Simulation summary

With RPBE ΔSCF on r2SCAN+rVV10 geometries, we obtain for a surface W atom (bonded to 10 W, and to N of the adsorbate; 0.2 Å above the adsorbate-free surface's top heavy atom; one of 3 alike) beside intact adsorbed SiH(NMe2)3 on adsorbate-free W (110) facet (coverage = 0.88/nm2) (remark: its lab check passed, but had no case like this; at best metastable, as a reacted form is lower) a W 4f7/2 core-level binding energy relative to EF (calibrated against one experimental peak) of 31.36 eV and a W 4f7/2 relative binding energy (substrate line set to zero) of -0.03 eV.
Calculations on a W atom (in a molecule with no bond to the surface; bonded to 4 N) of intact adsorbed W(NtBu)2(NMe2)2 on α-cristobalite SiO2(101) with 2.4 OSiMe3 and 2.4 OH per nm² (coverage 0.61 per nm²) with r2SCAN ΔSCF on r2SCAN+rVV10 geometries (remark: its lab check passed, but had no case like this; one of several forms of this termination; its calibration, in a metal, may not carry over; less sure for a transition metal in a compound) yield a W 4f7/2 core ionization energy (relative to the vacuum level of the surface with no adsorbate, calibrated using one experimental peak) of 37.50 eV.
With PBEsol ΔSCF on r2SCAN+rVV10 geometries, we obtain for a W atom (in Cl4W; bonded to 4 Cl, and to 4 Cu of the surface) of the adsorbed product of the step WCl5 → WCl4* + Cl* on adsorbate-free Cu (111) facet (coverage = 1.14/nm2) (remark: its lab check passed, but had no case like this; may be in another magnetic state; its calibration, in a metal, may not carry over; the product may have lower forms; less sure for a transition metal in a compound) a W 4f7/2 core-level binding energy relative to EF (calibrated against one experimental peak) of 31.72 eV.
With r2SCAN ΔSCF on r2SCAN+rVV10 geometries, we obtain for a W atom (bonded to 6 F, and to O of the surface) of intact adsorbed WF6 on clean monoclinic ZrO₂(-111) surface (coverage = 0.75/nm2) (remark: its lab check passed, but had no case like this; its calibration, in a metal, may not carry over; at best metastable, as a reacted form is lower; less sure, as electrons probably drifted into a level that the hole pulls down; functionals disagree widely; less sure for a transition metal in a compound) a W 4f7/2 core ionization energy (relative to the vacuum level of the surface with no adsorbate, calibrated using one experimental peak) of 42.68 eV.